Relaxed structures from a DFT study of C on N's site at the threading mixed (a+c) dislocation in AlN (P63mc)

They can include metastable forms and reference structures, such as a clean host or a free molecule. Learned potentials proposed many of the starting structures, and made any amorphous part.

The defect in the dipole's cell (Al336CN335, charge -1), relaxed in r2SCAN:
672
Lattice="18.421 -18.8895 1.8583 18.7425 18.8895 -2.6399 0 0 9.9566" pbc="T T T"
N 13.54 11.798 -1.678
N 22.884 11.662 -1.558
N 16.704 11.74 -1.465
N 19.824 11.698 -1.429
N 15.304 14.492 -1.353
Al 25.925 9.856 -1.293
N 21.55 14.378 -1.286
N 18.463 14.416 -1.246
Al 26.034 4.593 -1.066
Al 24.414 7.217 -1.098
Al 13.494 9.954 -1.132
Al 15.105 7.209 -0.988
Al 22.862 9.877 -1.012
Al 24.453 12.523 -1.034
N 17.313 17.14 -0.958
N 20.391 17.095 -0.976
Al 18.25 7.215 -0.879
Al 21.354 7.204 -0.914
Al 16.648 9.922 -0.934
Al 19.777 9.897 -0.893
Al 15.137 12.656 -0.921
Al 16.829 4.515 -0.789
Al 19.948 4.518 -0.762
Al 23.018 4.523 -0.841
Al 18.293 12.6 -0.793
Al 21.397 12.572 -0.829
Al 24.855 1.856 -0.662
Al 27.889 2.074 -0.719
Al 34.56 0.974 -0.636
Al 18.684 1.815 -0.568
Al 21.774 1.818 -0.59
Al 16.946 15.329 -0.595
Al 20.059 15.284 -0.579
Al 31.58 1.179 -0.524
Al 23.602 -0.873 -0.354
Al 29.597 -0.353 -0.404
N 31.807 4.605 -0.404
Al 26.683 -0.772 -0.337
Al 18.902 18.008 -0.275
Al 25.47 -3.542 -0.071
Al 9.446 0.447 -0.068
Al 33.384 3.694 -0.143
N 30.385 -4.273 0.023
N 7.102 4.42 -0.009
Al 6.559 0.777 0.055
Al 3.508 0.868 0.062
Al 27.2 -6.214 0.218
Al 13.181 -3.692 0.226
Al 28.668 -3.397 0.166
N 28.883 4.672 0.226
N 8.837 7.11 0.317
Al 5.435 3.541 0.39
Al 30.361 3.603 0.378
N 27.409 7.263 0.43
N 10.378 4.276 0.491
N 10.406 9.931 0.482
Al 30.356 -6.109 0.579
N 8.714 -4.672 0.617
Al 8.624 3.437 0.609
N 25.882 9.888 0.591
Al 11.764 -6.384 0.687
Al 7.197 6.215 0.71
N 11.963 7.125 0.67
N 7.163 -7.273 0.772
N 26.005 4.569 0.813
Al 28.989 6.383 0.815
N 24.388 7.22 0.787
N 13.517 9.953 0.785
Al 10.246 -9.03 0.941
N 32.649 -1.621 0.937
N 15.12 7.197 0.925
N 22.836 9.894 0.88
N 24.403 12.564 0.854
Al 10.27 -3.888 0.983
N 13.676 4.414 0.975
N 18.258 7.21 1.024
N 21.349 7.204 0.982
Al 27.457 9.007 1.007
N 16.657 9.926 0.973
N 19.769 9.907 1.006
N 15.154 12.67 0.989
Al 32.232 -3.422 1.122
N 16.848 4.495 1.119
N 19.961 4.505 1.138
N 23.02 4.51 1.05
Al 10.362 6.132 1.057
N 18.281 12.619 1.109
N 21.364 12.599 1.067
Al 8.738 -6.422 1.183
N 5.815 -4.574 1.156
N 24.857 1.821 1.24
N 27.885 1.953 1.169
Al 11.935 8.984 1.216
N 34.589 1.006 1.264
N 12.505 1.611 1.336
N 15.608 1.76 1.323
N 18.701 1.797 1.335
N 21.786 1.799 1.313
Al 25.959 6.352 1.277
N 20.012 15.319 1.323
N 16.907 15.353 1.31
N 31.611 1.224 1.363
Al 27.571 3.744 1.361
Al 13.552 6.262 1.431
Al 24.395 8.989 1.353
Al 13.512 11.797 1.383
N 7.796 -1.972 1.494
N 20.527 -0.914 1.549
N 23.609 -0.901 1.546
N 29.569 -0.501 1.454
Al 12.16 3.439 1.55
Al 22.913 6.306 1.538
Al 15.069 9.029 1.473
Al 21.321 8.991 1.549
Al 22.901 11.655 1.531
N 4.726 -1.837 1.601
N 11.328 -1.332 1.635
N 14.358 -1 1.639
N 17.443 -0.925 1.578
N 26.671 -0.831 1.557
Al 34.261 -0.812 1.613
Al 24.593 3.629 1.64
Al 16.706 6.316 1.607
Al 19.828 6.311 1.639
Al 18.213 9.014 1.588
Al 16.687 11.729 1.605
Al 19.82 11.688 1.65
N 18.857 18.05 1.625
N 22.33 -14.383 1.711
N 19.21 -14.338 1.717
Al 7.377 -3.753 1.718
Al 15.319 3.581 1.727
N 33.389 3.755 1.725
Al 15.256 14.459 1.709
N 19.245 -3.623 1.765
N 22.349 -3.62 1.756
N 25.485 -3.584 1.837
N 9.419 0.48 1.794
Al 18.445 3.611 1.786
Al 21.538 3.609 1.761
Al 18.435 14.392 1.827
Al 21.534 14.357 1.797
Al 18.869 -17.981 1.945
N 16.144 -14.281 1.85
N 20.93 -11.685 1.87
N 24.082 -11.728 1.939
N 22.549 -9.015 1.944
N 20.939 -6.32 1.886
N 24.069 -6.313 1.938
N 16.176 -3.643 1.864
Al 31.326 -0.554 1.857
N 6.568 0.817 1.945
Al 26.474 1.006 1.921
Al 29.677 1.496 1.92
N 17.823 -11.654 1.951
N 19.423 -8.997 1.954
N 17.837 -6.321 1.959
Al 4.385 -3.645 1.974
Al 14.131 0.829 2.016
N 3.53 0.895 1.96
Al 17.2 0.892 2.001
Al 20.285 0.902 1.989
Al 23.376 0.919 1.959
Al 33.135 1.959 2.048
N 16.325 -9 2.11
N 25.697 -9.013 2.076
N 27.223 -6.239 2.13
N 13.154 -3.765 2.094
N 28.679 -3.443 2.069
Al 17.281 17.117 2.112
Al 20.36 17.071 2.099
Al 20.735 -15.293 2.209
N 14.73 -11.645 2.197
N 14.774 -6.353 2.17
Al 19.024 -1.809 2.221
Al 22.112 -1.8 2.206
Al 25.209 -1.752 2.235
Al 11.178 0.518 2.182
N 30.318 3.597 2.246
Al 17.659 -15.258 2.278
Al 15.953 -1.833 2.287
Al 28.314 -1.586 2.272
Al 9.494 -1.499 2.332
Al 6.344 -1.02 2.276
Al 3.241 -0.925 2.332
N 5.459 3.576 2.297
Al 19.365 -12.582 2.439
Al 22.473 -12.612 2.425
N 13.254 -8.987 2.412
Al 20.821 -4.509 2.391
Al 23.947 -4.488 2.428
Al 12.905 -1.975 2.394
Al 20.981 -9.901 2.512
Al 19.404 -7.206 2.525
Al 22.511 -7.206 2.508
N 30.404 -6.122 2.502
Al 17.742 -4.518 2.455
N 8.638 3.438 2.498
Al 16.295 -12.552 2.602
N 11.696 -11.61 2.593
Al 17.89 -9.89 2.602
Al 24.108 -9.92 2.567
Al 25.655 -7.177 2.625
N 11.712 -6.35 2.566
Al 14.719 -4.565 2.645
Al 27.131 -4.385 2.591
Al 31.862 4.514 2.609
N 7.226 6.231 2.62
Al 16.337 -7.223 2.678
Al 8.198 1.592 2.652
Al 5.12 1.744 2.657
Al 2.047 1.803 2.658
N 28.939 6.349 2.693
Al 14.817 -9.892 2.842
Al 27.247 -9.933 2.769
N 10.195 -9 2.822
N 10.145 -3.664 2.754
Al 28.801 -7.102 2.892
N 27.413 8.98 2.889
Al 13.236 -12.556 2.953
Al 13.29 -7.227 2.985
N 32.166 -3.447 3.002
N 10.417 6.131 2.979
N 8.684 -6.365 3.062
Al 11.704 -4.563 3.088
Al 30.419 -4.275 3.107
Al 7.103 4.38 3.053
N 11.969 8.969 3.133
Al 11.774 -9.878 3.217
N 27.477 3.669 3.224
N 25.905 6.32 3.161
N 24.357 8.973 3.241
Al 29.062 4.587 3.316
N 13.578 6.246 3.342
N 13.539 11.801 3.301
Al 10.258 -7.258 3.425
N 12.141 3.449 3.442
N 22.872 6.283 3.432
Al 8.807 7.099 3.378
N 15.087 9.024 3.384
N 21.302 8.985 3.445
N 22.885 11.661 3.42
N 34.224 -0.769 3.513
N 24.527 3.59 3.529
N 16.702 6.301 3.512
N 19.803 6.294 3.539
Al 27.473 7.226 3.52
N 18.211 9.013 3.491
Al 10.379 9.928 3.544
N 16.701 11.746 3.513
N 19.824 11.699 3.549
N 7.28 -3.667 3.584
N 15.296 3.559 3.634
Al 10.422 4.303 3.576
N 15.295 14.511 3.627
Al 8.832 -4.631 3.734
N 31.279 -0.564 3.728
N 18.409 3.585 3.689
N 21.489 3.577 3.659
Al 11.946 7.136 3.73
Al 25.928 9.852 3.684
N 18.462 14.419 3.732
N 21.55 14.378 3.692
N 18.894 -17.954 3.846
N 26.439 0.958 3.823
N 29.603 1.4 3.844
Al 13.494 9.955 3.846
Al 7.211 -7.258 3.87
N 4.319 -3.599 3.866
N 14.104 0.795 3.912
N 17.164 0.859 3.901
N 20.242 0.868 3.891
N 23.331 0.88 3.862
N 33.076 2.038 3.919
Al 26.045 4.587 3.906
Al 24.419 7.213 3.879
Al 24.454 12.521 3.944
Al 32.64 -1.652 4.043
Al 13.653 4.456 4.036
Al 15.105 7.209 3.99
Al 16.648 9.925 4.044
Al 22.864 9.876 3.966
N 20.39 17.096 4.002
N 17.308 17.151 4.017
N 20.756 -15.266 4.112
N 18.983 -1.842 4.12
N 22.073 -1.833 4.107
N 25.173 -1.792 4.137
N 11.159 0.549 4.057
Al 23.024 4.521 4.137
Al 18.251 7.216 4.099
Al 21.356 7.204 4.064
Al 19.777 9.898 4.085
Al 21.397 12.572 4.149
Al 15.134 12.665 4.056
N 17.674 -15.228 4.175
N 15.912 -1.871 4.183
N 28.269 -1.651 4.166
N 9.435 -1.39 4.236
N 6.287 -0.966 4.179
N 3.187 -0.878 4.234
Al 27.92 2.038 4.216
Al 16.83 4.515 4.19
Al 19.95 4.518 4.216
Al 18.293 12.603 4.185
N 19.37 -12.56 4.336
N 22.488 -12.589 4.329
Al 5.827 -4.598 4.253
N 17.702 -4.543 4.35
N 20.792 -4.53 4.292
N 23.93 -4.511 4.336
N 12.886 -2.03 4.273
Al 31.457 1.221 4.334
Al 24.856 1.856 4.325
N 20.978 -9.892 4.412
N 19.382 -7.212 4.422
N 22.504 -7.213 4.413
Al 34.523 0.976 4.353
Al 12.506 1.675 4.406
Al 15.593 1.79 4.397
Al 18.684 1.816 4.411
Al 21.773 1.818 4.391
Al 16.947 15.336 4.382
Al 20.06 15.284 4.399
N 16.29 -12.523 4.489
N 17.874 -9.879 4.494
N 24.119 -9.915 4.476
N 25.665 -7.192 4.539
N 14.66 -4.597 4.53
N 27.127 -4.421 4.51
N 8.149 1.655 4.543
N 31.817 4.643 4.513
Al 17.412 -17.044 4.57
N 16.298 -7.231 4.568
Al 7.743 -2.047 4.593
Al 20.512 -0.894 4.626
Al 23.597 -0.875 4.625
Al 26.668 -0.788 4.646
Al 29.57 -0.426 4.566
N 2.001 1.847 4.556
N 5.079 1.792 4.556
N 14.786 -9.888 4.729
N 27.274 -9.946 4.686
Al 4.693 -1.869 4.678
Al 11.297 -1.216 4.731
Al 14.345 -0.959 4.714
Al 17.429 -0.901 4.655
Al 18.902 18.009 4.705
Al 19.243 -14.372 4.799
Al 22.348 -14.412 4.785
N 13.214 -12.549 4.83
N 28.831 -7.125 4.811
Al 19.235 -3.604 4.843
Al 22.333 -3.598 4.83
Al 33.377 3.705 4.813
Al 16.196 -14.323 4.944
Al 20.942 -11.698 4.947
N 13.237 -7.249 4.87
Al 16.176 -3.618 4.949
Al 25.465 -3.548 4.909
Al 9.445 0.447 4.911
Al 17.855 -11.67 5.036
Al 24.076 -11.74 5.007
Al 19.434 -8.996 5.035
Al 22.544 -9.011 5.018
Al 17.844 -6.309 5.041
Al 20.933 -6.306 4.964
Al 24.054 -6.295 5.011
N 11.622 -4.642 4.957
N 30.374 -4.273 5
Al 6.557 0.777 5.034
Al 3.504 0.868 5.04
N 7.101 4.42 4.969
N 11.731 -9.893 5.099
Al 25.678 -9.011 5.143
Al 16.353 -9.002 5.195
Al 27.197 -6.219 5.198
Al 13.181 -3.692 5.205
Al 28.656 -3.411 5.152
N 28.92 4.677 5.182
Al 14.784 -11.674 5.278
N 10.201 -7.286 5.304
Al 14.796 -6.336 5.263
N 8.837 7.111 5.296
Al 5.434 3.541 5.368
N 27.408 7.266 5.398
Al 13.3 -9.007 5.504
Al 30.48 3.889 5.526
N 10.378 4.276 5.469
N 10.407 9.931 5.461
Al 30.355 -6.107 5.557
N 8.714 -4.674 5.595
Al 8.623 3.437 5.587
N 11.963 7.124 5.648
N 25.882 9.889 5.568
Al 11.769 -11.653 5.693
N 7.164 -7.276 5.75
Al 11.765 -6.387 5.665
Al 7.197 6.215 5.688
N 26.014 4.58 5.779
Al 28.987 6.405 5.785
N 24.39 7.222 5.764
N 13.517 9.953 5.763
N 24.403 12.564 5.832
Al 10.249 -9.034 5.918
N 32.648 -1.581 5.945
N 15.12 7.196 5.903
N 22.836 9.894 5.857
Al 10.27 -3.89 5.96
N 13.676 4.414 5.953
N 23.029 4.51 6.028
Al 10.362 6.132 6.035
N 18.259 7.209 6.002
N 21.35 7.203 5.959
Al 27.457 9.009 5.984
N 16.658 9.925 5.951
N 19.769 9.906 5.984
N 21.365 12.599 6.045
N 15.155 12.669 5.965
N 5.815 -4.575 6.134
Al 32.234 -3.395 6.119
N 27.992 1.982 6.102
N 16.849 4.495 6.098
N 19.965 4.505 6.116
N 18.281 12.618 6.088
Al 8.739 -6.424 6.16
N 31.504 1.374 6.227
N 24.889 1.831 6.222
Al 11.935 8.984 6.194
N 34.548 1.021 6.253
N 12.505 1.611 6.314
N 15.609 1.76 6.301
N 18.705 1.797 6.314
N 21.796 1.8 6.291
Al 27.583 3.755 6.306
Al 25.962 6.357 6.257
Al 24.395 8.99 6.331
N 20.013 15.318 6.3
N 16.911 15.352 6.287
N 29.553 -0.467 6.423
Al 13.552 6.262 6.409
Al 13.513 11.796 6.361
N 17.355 -16.997 6.467
N 7.796 -1.973 6.472
N 20.53 -0.912 6.527
N 23.615 -0.897 6.523
N 26.681 -0.819 6.534
Al 12.161 3.439 6.528
Al 22.915 6.307 6.515
Al 15.069 9.028 6.451
Al 21.322 8.991 6.527
Al 22.901 11.655 6.509
N 4.726 -1.837 6.579
N 11.328 -1.331 6.613
N 14.359 -1 6.617
N 17.444 -0.925 6.556
Al 34.267 -0.803 6.611
Al 24.607 3.637 6.62
Al 16.707 6.316 6.585
Al 19.83 6.311 6.617
Al 18.213 9.014 6.565
Al 16.687 11.727 6.582
Al 19.821 11.687 6.628
N 18.861 18.049 6.604
N 22.328 -14.383 6.689
N 19.208 -14.339 6.696
Al 7.378 -3.754 6.696
N 19.246 -3.621 6.743
N 22.35 -3.617 6.734
Al 15.319 3.581 6.706
Al 21.544 3.61 6.739
N 33.361 3.791 6.692
Al 15.263 14.454 6.689
N 16.146 -14.278 6.83
N 20.93 -11.685 6.848
N 16.176 -3.642 6.842
N 25.487 -3.577 6.816
Al 31.302 -0.463 6.794
N 9.418 0.48 6.773
Al 18.447 3.611 6.764
Al 18.437 14.39 6.805
Al 21.536 14.356 6.775
Al 18.856 -17.98 6.924
N 17.826 -11.652 6.929
N 24.082 -11.728 6.917
N 19.425 -8.996 6.933
N 22.549 -9.014 6.923
N 17.838 -6.319 6.936
N 20.94 -6.318 6.865
N 24.07 -6.311 6.917
N 6.567 0.816 6.923
N 3.526 0.896 6.938
Al 23.395 0.924 6.935
Al 26.537 1.028 6.878
Al 4.385 -3.646 6.952
Al 14.132 0.83 6.994
Al 17.203 0.892 6.979
Al 20.292 0.903 6.967
Al 33.086 1.995 7.005
N 16.329 -8.996 7.087
N 25.697 -9.012 7.055
N 14.774 -6.351 7.148
N 27.224 -6.237 7.11
N 13.155 -3.765 7.072
N 28.68 -3.436 7.057
Al 29.747 1.705 7.063
Al 17.288 17.11 7.096
Al 20.363 17.069 7.078
Al 20.732 -15.294 7.187
N 14.742 -11.633 7.169
Al 19.026 -1.808 7.199
Al 22.116 -1.796 7.184
Al 25.218 -1.74 7.213
Al 11.177 0.518 7.16
Al 17.655 -15.258 7.257
Al 15.953 -1.832 7.265
Al 28.331 -1.569 7.253
Al 9.495 -1.501 7.311
Al 6.345 -1.021 7.254
Al 3.24 -0.925 7.311
N 5.457 3.576 7.275
N 30.332 3.728 7.294
Al 19.366 -12.582 7.417
Al 22.473 -12.612 7.404
N 13.257 -8.984 7.389
Al 17.743 -4.516 7.433
Al 20.822 -4.507 7.369
Al 23.949 -4.483 7.406
Al 12.906 -1.975 7.372
Al 20.981 -9.901 7.49
Al 24.108 -9.919 7.546
Al 19.405 -7.204 7.503
Al 22.512 -7.204 7.487
N 11.712 -6.348 7.544
N 30.405 -6.121 7.48
N 8.637 3.438 7.476
Al 16.3 -12.548 7.579
N 11.705 -11.602 7.574
Al 17.892 -9.888 7.58
Al 25.656 -7.176 7.604
Al 14.72 -4.563 7.623
Al 27.132 -4.38 7.571
Al 8.198 1.592 7.63
Al 5.119 1.744 7.634
Al 2.043 1.803 7.635
N 7.225 6.232 7.598
Al 27.247 -9.933 7.748
Al 16.339 -7.22 7.656
N 10.145 -3.663 7.731
Al 31.903 4.57 7.688
N 28.922 6.373 7.663
Al 14.822 -9.882 7.818
N 10.195 -8.998 7.799
Al 13.261 -12.522 7.926
Al 28.801 -7.101 7.87
N 27.408 8.987 7.867
Al 13.291 -7.223 7.964
N 8.684 -6.364 8.04
N 32.172 -3.446 7.988
Al 7.102 4.38 8.031
N 10.417 6.131 7.957
Al 11.704 -4.562 8.066
Al 30.421 -4.276 8.085
N 25.9 6.327 8.143
N 11.968 8.969 8.111
Al 11.777 -9.869 8.196
N 27.443 3.681 8.165
N 24.355 8.976 8.22
Al 29.002 4.632 8.331
N 13.578 6.246 8.32
Al 10.258 -7.256 8.403
N 12.141 3.449 8.42
N 22.869 6.284 8.41
Al 8.807 7.1 8.356
N 15.087 9.023 8.363
N 21.301 8.985 8.423
N 34.237 -0.772 8.501
N 24.52 3.595 8.51
N 16.701 6.301 8.491
N 19.802 6.294 8.517
Al 27.464 7.238 8.509
N 18.211 9.011 8.469
Al 10.379 9.929 8.522
N 7.28 -3.667 8.562
N 15.295 3.559 8.612
N 21.486 3.577 8.637
Al 10.422 4.303 8.554
Al 8.832 -4.63 8.713
N 31.301 -0.527 8.661
N 18.408 3.584 8.667
Al 11.945 7.136 8.708
N 18.881 -17.952 8.823
Al 7.211 -7.258 8.848
N 4.319 -3.6 8.844
N 23.331 0.88 8.835
N 26.446 0.971 8.781
N 14.104 0.795 8.89
N 17.164 0.858 8.879
N 20.242 0.868 8.868
N 33.12 2.037 8.887
Al 32.63 -1.66 8.986
N 11.159 0.549 9.035
Al 13.653 4.455 9.014
N 20.752 -15.266 9.09
N 18.984 -1.841 9.098
N 22.076 -1.832 9.086
N 25.184 -1.783 9.115
N 28.299 -1.608 9.145
C 29.757 1.694 9.079
N 17.665 -15.224 9.153
Al 5.828 -4.598 9.231
N 15.912 -1.87 9.162
N 9.436 -1.391 9.214
N 6.288 -0.966 9.158
N 3.189 -0.879 9.212
N 19.369 -12.559 9.314
N 22.487 -12.589 9.307
N 17.702 -4.542 9.328
N 20.794 -4.529 9.27
N 23.933 -4.507 9.314
N 12.886 -2.029 9.251
N 20.979 -9.891 9.391
N 19.383 -7.211 9.4
N 22.505 -7.211 9.391
Al 12.506 1.675 9.384
Al 15.593 1.79 9.375
Al 17.399 -17.039 9.547
N 16.288 -12.516 9.467
N 17.874 -9.877 9.473
N 24.12 -9.914 9.454
N 16.299 -7.229 9.546
N 25.667 -7.189 9.518
N 14.66 -4.596 9.508
N 27.134 -4.41 9.488
N 8.15 1.655 9.521
N 2.008 1.847 9.532
N 5.082 1.792 9.533
Al 7.743 -2.047 9.571
Al 17.43 -0.901 9.633
Al 20.513 -0.894 9.604
N 14.788 -9.88 9.707
N 27.274 -9.945 9.665
Al 4.695 -1.869 9.657
Al 11.298 -1.216 9.709
Al 14.345 -0.959 9.692
Al 19.24 -14.372 9.777
Al 22.346 -14.412 9.763
N 13.218 -12.526 9.812
N 13.236 -7.246 9.848
N 28.831 -7.124 9.789
Al 19.236 -3.604 9.821
Al 22.335 -3.596 9.808
Al 16.189 -14.317 9.92
Al 20.942 -11.697 9.926
Al 20.934 -6.305 9.942
N 11.621 -4.64 9.935
Al 16.177 -3.618 9.927
Al 17.855 -11.668 10.015
Al 24.075 -11.739 9.985
Al 19.435 -8.995 10.013
Al 22.544 -9.01 9.996
Al 17.845 -6.307 10.019
Al 24.055 -6.292 9.989
N 11.729 -9.885 10.077
Al 25.678 -9.009 10.121
Al 16.355 -8.998 10.175
Al 14.796 -6.335 10.242
Al 14.79 -11.66 10.266
N 10.2 -7.283 10.282
Al 13.3 -9.002 10.485
Al 11.76 -11.642 10.673
N 17.377 -16.994 11.439
